Calculated properties

Ag5Au7 in C2/m
functional: DFT (r2SCAN)
number of 4d electrons per silver atom in filled states: 9.9
normalized first moment of the occupied Ag 4d projected density of states about E$_{F}$: -4.63 eV
number of 5d electrons per gold atom in filled states: 9.8
normalized first moment of the occupied Au 5d projected density of states about E$_{F}$: -4.29 eV

orthorhombic NaLiMnCl$_{4}$ in Imma
functional: r2SCAN+U
number of 3d electrons per manganese atom in filled states: 5.2
occupied Mn 3d band centre relative to the VBM: -2.66 eV
number of 3p electrons per chlorine atom in filled states: 5.7
occupied Cl 3p band centre relative to the VBM: -2.00 eV

SrPd2Sb in R-3m
functional: DFT (r2SCAN)
number of 4d electrons per palladium atom in filled states: 9.5
normalized first moment of the occupied Pd 4d projected density of states about E$_{F}$: -2.94 eV
number of 5s electrons per antimony atom in filled states: 1.6
normalized first moment of the occupied Sb 5s projected density of states about E$_{F}$: -9.99 eV
number of 5p electrons per antimony atom in filled states: 3.9
normalized first moment of the occupied Sb 5p projected density of states about E$_{F}$: -3.23 eV

rhombohedral Y$_{4}$RhZn$_{2}$Al in R$\bar{3}$m
functional: DFT (r2SCAN)
number of 4d electrons per yttrium atom in filled states: 2.3
normalized first moment of the occupied Y 4d projected density of states about E$_{F}$: -2.00 eV
number of 4d electrons per rhodium atom in filled states: 8.4
normalized first moment of the occupied Rh 4d projected density of states about E$_{F}$: -2.46 eV
number of 3d electrons per zinc atom in filled states: 9.9
normalized first moment of the occupied Zn 3d projected density of states about E$_{F}$: -7.35 eV

monoclinic Ca$_{3}$UN$_{4}$ in P2/c
functional: DFT (r2SCAN)
number of 6d electrons per uranium atom in filled states: 2.1
occupied U 6d band centre relative to the VBM: -2.31 eV
number of 5f electrons per uranium atom in filled states: 2.6
occupied U 5f band centre relative to the VBM: -1.02 eV
number of 2p electrons per nitrogen atom in filled states: 4.3
occupied N 2p band centre relative to the VBM: -1.31 eV

tetragonal Sc$_{3}$Ru$_{2}$Cu in P4/mmm
functional: DFT (r2SCAN)
number of 3d electrons per scandium atom in filled states: 1.8
normalized first moment of the occupied Sc 3d projected density of states about E$_{F}$: -2.01 eV
number of 4d electrons per ruthenium atom in filled states: 7.6
normalized first moment of the occupied Ru 4d projected density of states about E$_{F}$: -1.97 eV
number of 3d electrons per copper atom in filled states: 9.7
normalized first moment of the occupied Cu 3d projected density of states about E$_{F}$: -3.44 eV

ThO2 in Fm-3m
functional: DFT (r2SCAN)
number of 6d electrons per thorium atom in filled states: 1.3
occupied Th 6d band centre relative to the VBM: -2.48 eV
number of 5f electrons per thorium atom in filled states: 0.6
occupied Th 5f band centre relative to the VBM: -1.19 eV
number of 2p electrons per oxygen atom in filled states: 4.7
occupied O 2p band centre relative to the VBM: -1.57 eV

orthorhombic La$_{3}$Ge$_{2}$Cl in Immm
functional: DFT (r2SCAN)
number of 4p electrons per germanium atom in filled states: 3.1
normalized first moment of the occupied Ge 4p projected density of states about E$_{F}$: -1.09 eV
number of 3p electrons per chlorine atom in filled states: 5.3
normalized first moment of the occupied Cl 3p projected density of states about E$_{F}$: -6.18 eV

rhombohedral K$_{4}$YU$_{3}$S$_{8}$ in R$\bar{3}$m
functional: r2SCAN+rVV10
number of 3p electrons per sulfur atom in filled states: 4.8
normalized first moment of the occupied S 3p projected density of states about E$_{F}$: -3.96 eV

orthorhombic La$_{4}$SbTeS$_{2}$ in Imma
functional: r2SCAN+rVV10
number of 5d electrons per lanthanum atom in filled states: 2.1
number of 4f electrons per lanthanum atom in filled states: 0.2
normalized first moment of the occupied La 4f projected density of states about E$_{F}$: -2.21 eV
number of 5s electrons per antimony atom in filled states: 1.5
normalized first moment of the occupied Sb 5s projected density of states about E$_{F}$: -9.19 eV
number of 5p electrons per antimony atom in filled states: 3.7

hexagonal Tm$_{5}$Ge$_{3}$C in P6$_{3}$/mcm
functional: DFT (r2SCAN)
number of 5d electrons per thulium atom in filled states: 2.0
number of 4s electrons per germanium atom in filled states: 1.4
normalized first moment of the occupied Ge 4s projected density of states about E$_{F}$: -8.25 eV
number of 4p electrons per germanium atom in filled states: 3.2
normalized first moment of the occupied Ge 4p projected density of states about E$_{F}$: -2.00 eV
number of 2p electrons per carbon atom in filled states: 3.3

tetragonal AlAm$_{2}$TaO$_{6}$ in I4/m
functional: DFT (r2SCAN)
number of 3p electrons per aluminum atom in filled states: 0.6
occupied Al 3p band centre relative to the VBM: -7.90 eV
number of 6d electrons per americium atom in filled states: 0.9
occupied Am 6d band centre relative to the VBM: -6.42 eV
number of 5f electrons per americium atom in filled states: 6.8
occupied Am 5f band centre relative to the VBM: -0.34 eV

Ca2LaRuO6 in P-1
functional: DFT (r2SCAN)
number of 5d electrons per lanthanum atom in filled states: 1.2
occupied La 5d band centre relative to the VBM: -3.06 eV
number of 4f electrons per lanthanum atom in filled states: 0.2
occupied La 4f band centre relative to the VBM: -2.14 eV
number of 4d electrons per ruthenium atom in filled states: 5.5
occupied Ru 4d band centre relative to the VBM: -4.17 eV

orthorhombic Cs$_{2}$HfSe$_{3}$ in Cmcm
functional: r2SCAN+rVV10
number of 5p electrons per cesium atom in filled states: 6.0
occupied Cs 5p band centre relative to the VBM: -8.24 eV
number of 5d electrons per hafnium atom in filled states: 2.7
number of 4p electrons per selenium atom in filled states: 4.9
occupied Se 4p band centre relative to the VBM: -1.67 eV

orthorhombic BaAu$_{10}$In$_{2}$ in Fmmm
functional: DFT (r2SCAN)
number of 5p electrons per barium atom in filled states: 6.0
normalized first moment of the occupied Ba 5p projected density of states about E$_{F}$: -13.62 eV
number of 5d electrons per gold atom in filled states: 9.7
normalized first moment of the occupied Au 5d projected density of states about E$_{F}$: -4.41 eV
number of 5s electrons per indium atom in filled states: 1.2
normalized first moment of the occupied In 5s projected density of states about E$_{F}$: -6.67 eV

TlCoGaO4 in Imma
functional: r2SCAN+U
number of 4s electrons per gallium atom in filled states: 0.5
occupied Ga 4s band centre relative to the VBM: -5.97 eV
number of 4p electrons per gallium atom in filled states: 0.8
occupied Ga 4p band centre relative to the VBM: -3.84 eV
number of 2p electrons per oxygen atom in filled states: 5.0
occupied O 2p band centre relative to the VBM: -2.84 eV

monoclinic AgSc(SeO$_{4}$)$_{2}$ in C2/m
functional: DFT (r2SCAN)
number of 2p electrons per oxygen atom in filled states: 4.9
occupied O 2p band centre relative to the VBM: -3.72 eV

monoclinic La$_{3}$NiCu in C2/m
functional: DFT (r2SCAN)
number of 3d electrons per copper atom in filled states: 9.7
normalized first moment of the occupied Cu 3d projected density of states about E$_{F}$: -3.32 eV

trigonal KCdScCl$_{6}$ in P$\bar{3}$1c
functional: r2SCAN+rVV10
number of 3p electrons per potassium atom in filled states: 6.0
occupied K 3p band centre relative to the VBM: -10.93 eV
number of 4d electrons per cadmium atom in filled states: 10
occupied Cd 4d band centre relative to the VBM: -6.23 eV
number of 3d electrons per scandium atom in filled states: 1.5
number of 3p electrons per chlorine atom in filled states: 5.6

rhombohedral TlSmTe$_{2}$ in R$\bar{3}$m
functional: r2SCAN+rVV10
number of 6s electrons per thallium atom in filled states: 1.9
occupied Tl 6s band centre relative to the VBM: -5.36 eV
number of 6p electrons per thallium atom in filled states: 1.0
number of 5d electrons per samarium atom in filled states: 1.9
number of 5s electrons per tellurium atom in filled states: 1.7
occupied Te 5s band centre relative to the VBM: -11.16 eV

tetragonal Ag$_{9}$Ga$_{2}$Sn in P4/mmm
functional: DFT (r2SCAN)
number of 5s electrons per tin atom in filled states: 1.7
normalized first moment of the occupied Sn 5s projected density of states about E$_{F}$: -7.42 eV
number of 5p electrons per tin atom in filled states: 3.1
normalized first moment of the occupied Sn 5p projected density of states about E$_{F}$: -3.36 eV

Cs4Au3Tl in Pmm2
functional: DFT (r2SCAN)
number of 6p electrons per thallium atom in filled states: 2.2
normalized first moment of the occupied Tl 6p projected density of states about E$_{F}$: -1.51 eV

tetragonal Ag$_{2}$Pd$_{14}$Te$_{9}$ in I4/m
functional: DFT (r2SCAN)
number of 4d electrons per silver atom in filled states: 9.9
normalized first moment of the occupied Ag 4d projected density of states about E$_{F}$: -4.36 eV
number of 4d electrons per palladium atom in filled states: 9.3
normalized first moment of the occupied Pd 4d projected density of states about E$_{F}$: -2.87 eV
number of 5s electrons per tellurium atom in filled states: 1.8
normalized first moment of the occupied Te 5s projected density of states about E$_{F}$: -12.20 eV

monoclinic Cs$_{2}$MgCd$_{2}$Te$_{4}$ in C2/m
functional: r2SCAN+rVV10
number of 5p electrons per cesium atom in filled states: 6.0
occupied Cs 5p band centre relative to the VBM: -8.63 eV
number of 4d electrons per cadmium atom in filled states: 10
occupied Cd 4d band centre relative to the VBM: -8.37 eV
number of 5s electrons per tellurium atom in filled states: 1.9
occupied Te 5s band centre relative to the VBM: -10.34 eV

trigonal Er$_{2}$O$_{2}$(CN$_{2}$) in P$\bar{3}$m1
functional: DFT (r2SCAN)
number of 2p electrons per nitrogen atom in filled states: 3.9
occupied N 2p band centre relative to the VBM: -2.98 eV

La6AgTe5 in C2/m
functional: r2SCAN+rVV10
number of 4d electrons per silver atom in filled states: 9.7
normalized first moment of the occupied Ag 4d projected density of states about E$_{F}$: -5.18 eV
number of 5d electrons per lanthanum atom in filled states: 2.2
normalized first moment of the occupied La 5d projected density of states about E$_{F}$: -2.58 eV
number of 4f electrons per lanthanum atom in filled states: 0.2
normalized first moment of the occupied La 4f projected density of states about E$_{F}$: -2.23 eV

monoclinic AuAlTe in C2/m
functional: r2SCAN+rVV10
number of 5d electrons per gold atom in filled states: 9.6
normalized first moment of the occupied Au 5d projected density of states about E$_{F}$: -5.75 eV
number of 3p electrons per aluminum atom in filled states: 2.1
number of 5s electrons per tellurium atom in filled states: 1.8
normalized first moment of the occupied Te 5s projected density of states about E$_{F}$: -11.93 eV
number of 5p electrons per tellurium atom in filled states: 4.4

rhombohedral CaMnTi$_{8}$(PO$_{4}$)$_{12}$ in R$\bar{3}$
functional: r2SCAN+U
number of 2p electrons per oxygen atom in filled states: 5.0
occupied O 2p band centre relative to the VBM: -3.13 eV

monoclinic C$_{20}$H$_{12}$F$_{4}$N$_{2}$ in P2$_{1}$/c
functional: r2SCAN+rVV10
number of 2p electrons per fluorine atom in filled states: 5.2
occupied F 2p band centre relative to the VBM: -6.42 eV

triclinic NaCu$_{2}$HfCl$_{8}$ in P$\bar{1}$
functional: r2SCAN+U+rVV10
number of 3d electrons per copper atom in filled states: 9.6
occupied Cu 3d band centre relative to the VBM: -2.70 eV
number of 5d electrons per hafnium atom in filled states: 2.4
number of 3p electrons per chlorine atom in filled states: 5.5
occupied Cl 3p band centre relative to the VBM: -3.01 eV

monoclinic Fe$_{2}$Co$_{3}$ in C2/m
functional: DFT (r2SCAN)
number of 3d electrons per iron atom in filled states: 6.7
normalized first moment of the occupied Fe 3d projected density of states about E$_{F}$: -3.03 eV
number of 3d electrons per cobalt atom in filled states: 7.7
normalized first moment of the occupied Co 3d projected density of states about E$_{F}$: -3.12 eV

PaUO5 in C2/c
functional: DFT (r2SCAN)
number of 6d electrons per protactinium atom in filled states: 1.5
occupied Pa 6d band centre relative to the VBM: -4.53 eV
number of 5f electrons per protactinium atom in filled states: 1.5
occupied Pa 5f band centre relative to the VBM: -3.27 eV
number of 6d electrons per uranium atom in filled states: 1.5
occupied U 6d band centre relative to the VBM: -4.74 eV